DFT results

Stillinger-Weber (force field) run on Hg3SSe2 [Cc] finished: shear modulus (Hill average) = 20.43 GPa, Young's modulus (Hill average) = 54.72 GPa, Poisson's ratio (Hill average) = 0.339, longitudinal speed of sound in a polycrystal = 3.221 km/s, transverse speed of sound in a polycrystal = 1.589 km/s, elastic Debye temperature = 176.9 K
DFT (PBEsol) run on Ca2Au3Ga [Pmm2] finished: shear modulus (Hill average) = 21.50 GPa, Young's modulus (Hill average) = 58.06 GPa, Poisson's ratio (Hill average) = 0.351, longitudinal speed of sound in a polycrystal = 3.133 km/s, transverse speed of sound in a polycrystal = 1.503 km/s, elastic Debye temperature = 180.8 K
PET-OMat-S+D3(BJ) (machine-learned potential) run on Ti2Si5C7 [R3m] finished: shear modulus (Hill average) = 97.92 GPa, Young's modulus (Hill average) = 251.8 GPa, elastic constant C11 = 391.0 GPa, elastic constant C12 = 112.0 GPa, elastic constant C13 = 83.61 GPa, elastic constant C33 = 420.1 GPa
PET-OMAD-S (machine-learned potential) run on Nb5V [C2/m] finished: shear modulus (Hill average) = 18.29 GPa, Young's modulus (Hill average) = 52.69 GPa, Poisson's ratio (Hill average) = 0.441, longitudinal speed of sound in a polycrystal = 4.513 km/s, transverse speed of sound in a polycrystal = 1.468 km/s, elastic Debye temperature = 194.2 K